Calculated properties

At the HSE06 on r²SCAN geometries level, a Ga atom (bonded to 4 O at 1.84 to 1.91 Å) in amorphous mixed oxide of indium, gallium and zinc in the atomic proportions 2:2:1 (quenched structure 2, no defects) (remark: such values missed their lab check; a learned potential made the glass) shows a gallium-71 quadrupolar coupling C_Q of 16.4 MHz.

According to r²SCAN on HSE06 geometries, Ga<sub>N</sub> in wurtzite GaN (charge +1, spin 3/2, about C3v symmetry, nucleus: Ga with 4 N at 1.96 to 1.97 Å, 3.27 Å from the atom with the most spin) (remark: the isotropic part lacks core polarization; in a test radical the isotropic part was over 25% off the all-electron value) has an A<sub>iso</sub>(⁶⁹Ga) of -10.3 MHz and a dipolar hyperfine coupling T(⁶⁹Ga) (A∥ = A<sub>iso</sub> + 2T) of 0.13 MHz.

According to LAK on r²SCAN geometries, an O atom (bonded to 1 In, 1 Ga and 1 Zn at 1.78 to 2.07 Å) in amorphous InGaZnO4 (defect-free, quenched sample 1) (remark: such values missed their lab check; a learned potential made the glass) has a C_Q(¹⁷O) of 4.63 MHz.

At the PBEsol level, Cu adatom (single) on Cu(100), top layer Cu_3Ir in composition (remark: not checked against measurements; the adatom is partly embedded, or the surface buckles under it; probably depends on the cell's size; the added element's arrangement is assumed) shows an E<sub>a</sub> for exchange with a surface atom of 0.758 eV.

At the r²SCAN+rVV10 level, w-AlN:Y with Y at 33.3% of cation sites (film orientation (0001), +2% biaxial strain, Al<sub>32</sub>Y<sub>16</sub>N<sub>48</sub> simulation cell, one quasi-random structure) shows a density of 4.011 g/cm3, an effective polar phonon wavenumber perpendicular to c of 517 cm-1 and an effective IR-active phonon frequency for E ∥ c of 419 cm-1.

At the HSE06 on r²SCAN+rVV10 geometries level, polar orthorhombic (Pca21) ZrO2 with Ga on 12.5% of the cation sites and F on 6.25% of the anion sites (stress-free, one quasi-random Zr28Ga4O60F4 cell) (remark: not checked against measurements) shows a calculated electronic band gap (counting any defect levels) of 5.5 eV.

According to HSE06 on r²SCAN+rVV10 geometries, a free-standing (100) film of 6 cation layers cut from polar orthorhombic (Pca21) Hf0.5Zr0.5O2 (polar axis c, Hf and Zr in alternate planes, with 1 × (O added as a peroxide) on each face per 26 Å² cell) (remark: not checked against measurements; the k-mesh can miss a band edge) has an ionization energy at the positive polar face of 8.01 eV, an ionization energy (IE) at the face with negative polarization charge of 8.20 eV, an E<sub>ea</sub> (positively polarised face) of 2.75 eV, an electron affinity of the negative polar surface of 2.94 eV and a calculated electronic band gap (counting any surface states) of 5.3 eV.

At the RPBE at r²SCAN's lattice level, F on O's site next to N on O's site in wurtzite ZnO (space group P63mc) (charge 0, Cs symmetry, local vibrational mode: the highest of 4, mainly a stretch of Zn-N) (remark: its lab check passed, but had no case like this) shows a vibrational wavenumber in the harmonic approximation using a cell with 72 sites and a single k point of 681 cm-1.

According to HSE06 ΔSCF on r²SCAN geometries, Y<sub>Si</sub> in alpha-quartz SiO<sub>2</sub> (space group P3<sub>2</sub>21, no. 154) (charge -1, atom: Si with 4 O at 1.57 to 1.64 Å, 3.3 Å from the defect) (remark: such values missed their lab check; the frozen core may make Si's shifts 10 to 20% too large) has a binding-energy shift of the Si 2p photoemission peak from its position in the defect-free material of -1.60 eV.

At the LAK with a full core hole on r²SCAN geometries level, an O atom (neighbours Ga at 1.84 Å (which has 4 O), In at 2.15 Å (5 O), In at 2.18 Å (6 O)) in amorphous In-Ga oxide (In:Ga = 1:1) (defect-free, quenched sample 3, 1 eV broadening, energy scale calibrated to ZnO's measured peak) (remark: such values missed their lab check; a learned potential made the glass) shows a photon energy at which the O K-edge absorption cross section first reaches 0.25 Mb of 531.40 eV, an absorption-weighted mean photon energy ⟨E⟩ at the O K edge from 528 to 548 eV of 538.40 eV, an energy position of peak 1 of 3 in the O K-edge X-ray absorption near-edge structure of 532.8 eV, an O K-edge absorption peak energy (2nd of 3 peaks) of 536.0 eV and an energy of the 3rd of 3 peaks in the O K-edge XAS spectrum of 541.6 eV.

According to harmonic transition-state theory on rev-vdW-DF2, MoO(CH<sub>2</sub>CHCH<sub>2</sub>)* → MoO* + CH<sub>2</sub>CHCH<sub>2</sub>* on Mo(110) (remark: this method missed its lab check on barriers; no saddle, as the path falls straight to the products) has a log10(k<sub>f</sub>/s⁻¹) at 200 °C of -0.1, a log10(k<sub>f</sub>/s⁻¹) at 300 °C of 2.1, a log10(k<sub>f</sub>/s⁻¹) at 400 °C of 3.6 and a log10 of the backward rate constant in site⁻¹ s⁻¹ at 300 °C and unit coverages of 5.4.

At the r²SCAN+rVV10//rev-vdW-DF2 level, H<sub>2</sub> on Rh(111) in the presence of preadsorbed acac (1.3 ligands/nm²) (1.57 nm² cell, acac: acetylacetonate) (remark: the same calculation in rev-vdW-DF2 missed its lab check on clean surfaces; it may split as it lands; the slab's lower magnetic state isn't used) shows an energy of adsorption (negative = exothermic) of -0.64 eV.

At the r2SCAN level, a dangling bond on a Si atom back-bonded to three Si atoms, with Cl added, near the interface between Al<sub>2</sub>O<sub>3</sub> and Si(001) (interface 1 (Al<sub>2</sub>O<sub>3</sub> on the upper Si(001) face), 0.9 Å into the Si) (remark: one site in one model; one charge is only metastable; a lower structure may be missing; the passivant also bonds to other atoms; the passivant doesn't stay bonded at the defect; the defect moves or rebonds away from this site; the same calculation in HSE06 missed its lab check) shows a thermodynamic charge-state transition energy (0/-2) from the top of the silicon valence band of 1.02 eV.

According to rev-vdW-DF2, the reaction Ti(NH3)F* → Ti(NH2)F* + H* on N/Ti-terminated TiN(100) has a stretched N-H bond length in the TS geometry (bond breaking) of 1.34 angstrom, a ν<sub>imag</sub> of the transition state (magnitude, slab frozen) of 1356 cm-1, a net Bader charge on the adsorbate in the activated complex of 0.31 e and a zero-point energy correction to the forward activation energy of -0.16 eV.

According to r²SCAN+rVV10, zinc- and tin-codoped wurtzite GaN, with 16.7% and 16.7% of cation sites occupied, respectively (zero stress, one Ga<sub>32</sub>Zn<sub>8</sub>Sn<sub>8</sub>N<sub>48</sub> special quasirandom structure (SQS)) (remark: not checked against measurements) has a static dielectric constant in the c-plane, strain-clamped of 10.96 and a low-frequency dielectric constant for E ∥ c, clamped cell of 12.15.

At the r²SCAN-D4//ωB97X-D3(BJ) level, gaseous AgS⁺ (triplet, cation of: silver monosulfide) (remark: the singlet is spin-contaminated, so the true gap is probably about twice this) shows an electronic energy difference (singlet minus triplet) of 0.35 eV.

According to r²SCAN with a full core hole, an O atom (neighbours In at 2.07 Å (which has 5 O), In at 2.10 Å (6 O), In at 2.13 Å (6 O); 2.88 Å from the defect) at an O vacancy (charge 0; the missing O was bonded to 3 In; nearest metals In at 1.9 Å, In at 2.0 Å, In at 2.3 Å, In at 3.5 Å and In at 3.8 Å) in amorphous mixed oxide of indium, gallium and zinc in the atomic proportions 10:1:1 (remark: such values missed their lab check; a learned potential made the glass; it may ionize in a larger cell) has an oxygen K-edge absorption threshold shift ΔE relative to the same atom in the absence of the defect of -0.55 eV and an O K-edge NEXAFS centroid shift referenced to the same atom without the defect of 0.06 eV.

According to r²SCAN ΔSCF, a Ga atom (neighbours O at 1.83, 1.86, 1.87 and 1.88 Å; nearest metal In at 2.96 Å) in amorphous mixed oxide of indium, gallium and zinc in the atomic proportions 1:1:4 (quenched structure 4, no defects) (remark: not checked against measurements; a learned potential made the glass) has a ΔBE(Ga 2p) relative to the Ga mean in the defect-free film of -0.23 eV.

At the optB88-vdW//r²SCAN+rVV10 level, the reaction Mo(CO)6 → MoC6O6(NH2)* (in which the surface's Si-N bond parts, with what it took from the surface in brackets) at a full inhibitor layer of pivalic acid (bound by tBuCOOH + NH2* → C5H9O2* + NH3; 3.4 per nm²), less one molecule per cell, on a-Si<sub>3</sub>N<sub>4</sub> surface bearing 4.3 NH<sub>2</sub> groups and 4.3 NH groups per nm² (1.16 nm² surface unit cell) (remark: not checked against measurements; its edge-sharing tetrahedra may be unusually reactive; one patch of a glass that a learned potential made; the slab has a lower form) shows a ΔE<sub>TS</sub> (vs. separated reactants) of 1.62 eV, an activation barrier from the adsorbed state of 2.43 eV, an inhibitor-induced shift in transition-state energy (inhibited minus uninhibited surface, each at its best site) of 0.71 eV and an energy change of reaction from isolated reactants to adsorbed products of 0.47 eV.

At the transition-state theory on HSE06-D3(BJ)//r²SCAN+rVV10 level, the reaction Si-H* + SiH2I2 → Si-SiH2I* + HI on H-terminated Si(100)-(2×1), one H per surface dimer atom (A = 1.18 nm², P = 10 Pa) (remark: r2SCAN+rVV10 missed its lab check on sticking probabilities; an upper limit; other bonds change too; the saddle may be that of another motion; with estimated vibrations) shows a common logarithm of the net per-site reaction rate in s⁻¹ at 150 °C, competition from other reactions ignored of -11.8, a common logarithm of the net per-site reaction rate in s⁻¹ at 250 °C, competition from other reactions ignored of -9.6, a common logarithm of the net per-site reaction rate in s⁻¹ at 350 °C, competition from other reactions ignored of -8.1 and a common logarithm of the net per-site reaction rate in s⁻¹ at 450 °C, competition from other reactions ignored of -6.9.

At the rev-vdW-DF2 level, adsorbed NH<sub>2</sub>N on β-phase Mo<sub>2</sub>N(001) with a mixed Mo–N termination (remark: this method missed its lab check) shows an E<sub>f</sub> (vs. NH<sub>3</sub>(g), H<sub>2</sub>(g)) of 0.25 eV.

According to ωB97M-V//r²SCAN+rVV10, Mo(CO)6 adsorbed on a full inhibitor layer of benzenethiol (bound by PhSH + OH* → C6H5S* + H2O; 2.7 per nm²) on non-crystalline Al<sub>2</sub>O<sub>3</sub> with 7.2 surface OH groups per square nanometer (1.11 nm² surface unit cell) (remark: not checked against measurements; one patch of a glass that a learned potential made; the slab has a lower form) has a molecular E<sub>ads</sub>, negative for exothermic adsorption of -0.91 eV.

According to r²SCAN with HSE06 band edges, As<sub>Zr</sub> in Pb<sub>2</sub>ZrTiO<sub>6</sub> (space group R3m, no. 160) (chemical potentials referenced to the elemental phases) (remark: not checked against measurements) has a defect formation energy with E<sub>F</sub> halfway between the VBM and CBM of 7.39 eV and a stable charge state q at midgap E<sub>F</sub> of 1 e.

According to r²SCAN+rVV10 on rev-vdW-DF2 geometries, an ordered monolayer of the amine C6H7N (R-NH2 → RNH2*, R = phenyl) on clean Ru(0001) single-crystal surface (3.17 molecules per square nanometre, with 1 in the computational cell) (remark: not checked against measurements) has an energy change per molecule on reaction of the gas with the uncoated surface (negative if energy is released) of -1.50 eV and a work function Φ of the uncoated substrate of 5.17 eV.

According to r²SCAN-D4//ωB97X-D3(BJ), the gas-phase dissociative electron attachment e⁻ + 4-NCC6H4NH2 → C6H6N (SMILES Nc1cc[c]cc1) + CN⁻ (parent molecule: 4-aminobenzonitrile) (remark: not checked against measurements) has a thermodynamic threshold (T = 0 K) of 2.00 eV.

According to r2SCAN, the 13 non-hydroxyl O atoms (those within 4 Å of the defect) at interstitial H (charge +1; as a hydroxyl; nearest metals Ga at 2.5 Å, Ga at 2.5 Å, Zn at 2.5 Å, Zn at 2.5 Å and Ga at 2.6 Å) in amorphous ternary oxide containing gallium and zinc in a mole ratio of 5 to 1 (remark: not checked against measurements; a learned potential made the glass; includes a lasting rearrangement of the glass; without the cell's charged background, about 0.2 eV higher per unit of positive charge) has an average O 1s XPS binding-energy shift (initial-state approximation, referenced to the same atoms without the defect) of -0.13 eV.

At the harmonic transition-state theory on optB88-vdW//rev-vdW-DF2 level, the elementary step CH<sub>3</sub>NH* + * → CH<sub>2</sub>NH* + H* on Ni(111) (remark: the same calculation in rev-vdW-DF2 missed its lab check on barriers) shows a log10(k<sub>f</sub>/s⁻¹) at 200 °C of 5.8, a log10(k<sub>f</sub>/s⁻¹) at 300 °C of 7.1, a log10(k<sub>f</sub>/s⁻¹) at 400 °C of 7.9 and a log10 of the backward rate constant in site⁻¹ s⁻¹ at 300 °C and unit coverages of 7.9.

According to HSE06 on r²SCAN+rVV10 geometries, TiO<sub>2</sub> in its rutile form (space group C2, (111) layer strained 25% of the way from its unstrained lattice to that of SnO<sub>2</sub>) (remark: not checked against measurements; its symmetry isn't settled) has a calculated electronic band gap of 3.4 eV.

According to r²SCAN+rVV10, one CO molecule in amorphous Si<sub>40</sub>C<sub>44</sub>H<sub>60</sub> (SiC:H, [H] = 42 at.%) (site of lowest insertion energy in one supercell, nearest atom of the unperturbed glass 2.3 Å from its center, tightest contact C–H 2.46 Å, thermal motion neglected) (remark: the glass is a bond-switching model; for the intact gas, which may also react with the glass) has a highest harmonic eigenfrequency of the guest with the glass immobilised of 2140 cm-1, a 2nd highest harmonic frequency of the guest (host atoms fixed) of 210 cm-1, a harmonic vibrational frequency of the guest's 3rd highest mode with the glass atoms frozen of 170 cm-1, a 4th highest harmonic normal-mode frequency of the gas species with the glass network fixed of 120 cm-1, a 5th highest harmonic normal-mode frequency of the gas species with the glass network fixed of 100 cm-1 and a 6th highest harmonic normal-mode frequency of the gas species with the glass network fixed of 70 cm-1.

At the r²SCAN+rVV10 level, an antiparallel bilayer of SnS2 with its upper layer shifted 5/12 of the cell's long diagonal from AbC CbA stacking (under a vertical pressure of 2 GPa, sites lettered from the bottom, anions in capitals, AbC AcB is at 1/3) (remark: not checked against measurements) shows an enthalpy difference ΔH with respect to the AbC AcB stacking order of 19.22 meV per unit cell, a vdW gap d<sub>vdW</sub> (atomic plane to atomic plane) of 2.852 angstrom and an electrostatic potential step Δφ across the slab (vacuum above minus below) of 15.9 mV.

At the ωB97M-V//ωB97X-D3(BJ) level, gas-phase NO⁺ formation via e⁻ + Co(CO)<sub>2</sub>(NO)(OH<sub>2</sub>) → Co(CO)<sub>2</sub>(OH<sub>2</sub>) + NO⁺ + 2e⁻ (remark: not checked against measurements; far from the other functionals; spin-contaminated) shows a thermodynamic threshold (T = 0 K) of 11.08 eV.

At the PBEsol (partly with r²SCAN force constants) + T-matrix and Boltzmann transport level, Ni<sub>C</sub> in zinc-blende SiC (N<sub>defect</sub> = 1E+20 cm-3, zero defect charge) (remark: the same calculation in r2SCAN missed its lab check; may not be converged in the phonon mesh; from a small supercell, whose images affect the defect strongly; the force constants are rough) shows a lattice thermal conductivity κ<sub>L</sub> at 300 K in the mass-only approximation for defect scattering of 250 W/(m·K) and a LTC at 300 K with the defect modelled solely by changes in interatomic force constants of 123 W/(m·K).